Computed values

| Formula | Space group | Functional | Magnetic moment [μB/atom] |
|---|---|---|---|
| CaCuO2 | P21/c | r2SCAN | 0.00 |
| Li3CdF6 | R3 | r2SCAN | 0.10 |